Computed values

Q: What does r2SCAN give for PdRhO4 (P2/m)?
A: The theoretical density is 7.27 g/cm3, the decomposition energy ΔE<sub>d</sub> (compound minus competing phases) is 13 meV/atom, the cohesive energy is 4.17 eV atom⁻¹ and the density of states at the Fermi energy is 0.26 per eV per atom.

Q: What does HSE06 give for NaSi (C2/c)?
A: The calculated direct band gap is 1.73 eV.